Computed values

[r2SCAN+D3(BJ)] trigonal TaWS₂Se₂ (P3m1, No. 156) (remark: without LO-TO splitting): highest zone-center phonon = 410 cm-1